Within PBEsol with the coupling to phonons, Ga2CoLi in Fm-3m, No. 225 is found to have an electronic specific heat coefficient γ of 6.64 mJ/(mol K²).